DFT results

formula; space group; system; theory; result
Li5NCl2; R-3m; at 6 GPa; PBEsol; "length of lattice vector a 3.482 Å; length of lattice vector c 27.01 Å; density ρ 2.101 g cm⁻³; mean distance to the closest neighbouring atom 2.102 Å; shortest Li–X distance (X in the first shell) 1.856 Å; maximum first-shell bond length around lithium 2.441 Å"
GdAgCu5; R-3m, no. 166; -; PBE+U; "length of lattice vector a 5.025 Å; length of lattice vector c 29.86 Å"